{"compound": "BiAgS₂", "space_group": "R3̄m", "method": "HSE06", "computed band gap Eg [eV]": 1.08, "expt.": "BiAgS2 (phase not stated): band gap = 0.9 eV (reflectivity)"}